First-principles data

According to rev-vdW-DF2//r2SCAN+rVV10, the reaction [C4H9S]* + HfCpCl3 → Cl* + [C4H9S]Hf(C5H5)Cl2 (HfCpCl3 = trichloro(cyclopentadienyl)hafnium) at a full inhibitor layer of butanethiol (bound by BuSH + OH* → C4H9S* + H2O; 3.3 per nm²) on amorphous HfO2 surface bearing 6.7 OH groups per nm² (1.19 nm² cell) (remark: not checked against measurements; one patch of a glass that a learned potential made) has a reaction energy between isolated reactants and isolated products of 0.19 eV.
According to optB88-vdW//r2SCAN+rVV10, a full inhibitor layer of 2,2,6,6-tetramethyl-3,5-heptanedione (enol) (bound by Hthd → C11H19O2* + ½ H2) on TiN (100), bare (1.78 nm² cell, 1.7 molecules per nm²) (remark: r2SCAN+rVV10 missed its lab check on layers' densities and losses) has an average reaction energy per molecule of -2.70 eV.
According to transition-state theory on r2SCAN+rVV10, the reaction MoOF4 → MoOF3* + F* at a full inhibitor layer of butanethiol (bound by BuSH → C4H9S* + ½ H2; 6.1 per nm²) on clean tungsten (110) surface (1.48 nm² cell, gas at 10 Pa) (remark: not checked against measurements; from a constrained structure, not a true saddle; the top may be a constrained point on the way into the layer; with estimated vibrations) has a log10 of the rate constant of the reverse reaction in s⁻¹ at 400 °C of -7.9 and a decadic logarithm of the reaction probability per incident molecule at 400 °C of -7.0.
According to transition-state theory on ωB97M-V//r2SCAN+rVV10, the reaction O-H* + Mn(iPr-amd)2 → O-Mn(iPr-amd)* + HiPr-amd (Mn(iPr-amd)2 = bis(N,N'-diisopropylacetamidinato)manganese) on amorphous SiO2 surface bearing 4.1 OH groups per nm² (1.45 nm² cell, gas at 10 Pa) (remark: r2SCAN+rVV10 missed its lab check on sticking probabilities; an upper limit; no saddle was found; one patch of a glass that a learned potential made; the slab has a lower form) has a decadic logarithm of the reaction probability per incident molecule at 250 °C of 0.0.